Simulation summary

Pd2PtTe3Se3 (space group P3m1, #156), (11-20)-oriented surface, d_slab = 7.8 Å / PET-OMat-S (machine-learned potential) / surface energy: 0.65 J/m²
lanthanum nickel gold arsenide (La2Ni3AuAs4) (space group P-4m2, #115), Ni_La (q = 0) defect, supercell of 30 atoms / HSE06 / density of states within about 0.4 eV of the Fermi level: 0.328 states/eV per atom
ordered LaP0.8Sb0.2 (space group C2/m, #12) / PBEsol / volume: 28.0 Å³ per atom
cadmium mercury telluride (Cd2HgTe3) (space group Cm, #8), Ga_Hg defect (site 1 of 2), 1/6 substitution / HSE06 / computed widest gap near the Fermi level: 0.832 eV / computed gap between filled and empty levels: 0.000 eV
Ni-Ag-In compound NiAgIn4 (space group P4/mmm, #123), V_In (q = 0) defect, supercell of 24 atoms / PBEsol / density of states within about 0.4 eV of the Fermi level: 0.426 states/eV per atom
Dy-Cu-In compound DyCu2In (space group Fm-3m, #225) / SOGGA / density of states within about 0.4 eV of the Fermi level: 1.753 states/eV per atom / spin polarisation near the Fermi level: -78.36 % / largest spin moment on one atom: 4.735 μB
iron tetranitride (space group P-1, #2), As_N defect (3-fold site), 1/28 substitution / r2SCAN+rVV10 / density of states within about 0.4 eV of the Fermi level: 0.202 states/eV per atom / spin polarisation near the Fermi level: 7.33 % / net spin moment of the cell: 0.179 μB / largest spin moment on one atom: 0.483 μB
L12 Pd3Ti (space group Pm-3m, #221), Ta_Ti defect, 1/8 substitution / r2SCAN / lattice constant a: 3.899 Å / mean distance from the doped site to its 12 nearest neighbours: 2.756 Å / change in volume per atom: 0.474 %
NbPdSi (space group P-62m), (10-10) surface, 9.2 Å film / mBEEF / work function: 4.36 eV
W-Al compound WAl5 (space group P6322, #182), Pt_Al defect (site 3 of 3), 1/30 substitution / r2SCAN / density of states within about 0.4 eV of the Fermi level: 0.222 states/eV per atom
Ag-Cu-Al compound Ag3Cu2Al3 (space group R3m, #160) / PET-MAD-S 1.6 (machine-learned potential) / volume: 15.4 Å³ per atom
uranium iron silicide (UFeSi) (space group Pnma, #62), (010)-oriented surface, d_slab = 3.8 Å / SOGGA / work function: 4.25 eV
alpha-titanium (space group P63/mmc, #194), (10-11)-oriented surface, d_slab = 6.6 Å / LDA / work function: 4.12 eV [experiment: Ti (hcp, P63/mmc): work function = 4.33 eV]
ordered Cd0.2Hg0.4Zn0.4S (space group R3m, #160), (11-20)-oriented surface, d_slab = 4.0 Å / HSE06 / ionization potential: 6.38 eV
Au-Cu-Ag compound Au2CuAg5 (space group I4/mmm, #139) / HSE06 / volume: 17.0 Å³ per atom
Ba-Ag-Zn-In compound Ba2AgZn3In4 (space group C222, #21), Ga_In defect (site 2 of 3), 1/12 substitution / HISS / density of states within about 0.4 eV of the Fermi level: 0.440 states/eV per atom
ordered Ba0.5Sr0.5Au2 (space group P6/mmm, #191), V_Au (q = 0) defect, supercell size: 24 atoms, reference: pure elements / r2SCAN / defect formation energy: 1.05 eV
Ac2S2Te (space group P-3m1, #164), (11-20)-oriented surface, d_slab = 9.7 Å / r2SCAN+D4 / electron affinity: 2.24 eV
thallium lead telluride (Tl4PbTe3) (space group I4/mcm, #140), Br_Te defect (8-fold site), 1/12 substitution / r2SCAN / lattice constant a: 8.896 Å / lattice constant c: 13.45 Å / mean distance from the doped site to its 8 nearest neighbours: 3.468 Å / change in volume per atom: -0.360 %
HfCl2Br2 (space group P2/c, #13), S_Br defect, 1/12 substitution / HSE06+D3(BJ) / computed widest gap near the Fermi level: 2.019 eV / computed gap between filled and empty levels: 1.984 eV / net spin moment of the cell: 1 μB / largest spin moment on one atom: 0.510 μB
Ga2TeS (space group C2/m), sheet, 1 layer / HISS / computed smallest direct gap: 2.495 eV / hole mass (harmonic mean over directions): 0.216 m_e
Zr-Pd-Zn compound ZrPd4Zn5 (space group P4/mmm, #123), (110)-oriented surface, d_slab = 6.5 Å / r2SCAN (remark: doubtful) / density of states within about 0.2 eV of the Fermi level: 0.373 states/eV per atom
cobalt tin fluoride (CoSnF6) (space group R-3, #148), (10-10)-oriented surface, d_slab = 7.6 Å / PBEsol / mean distance to the nearest neighbour: 1.936 Å / distance between the film's outermost nuclei: 8.697 Å / shortest distance between two atoms: 1.736 Å
ordered Sr0.5Ca0.5RhGe (space group P4mm, #99), Sc_Ca defect, 1/4 substitution / r2SCAN / substitution energy: -0.11 eV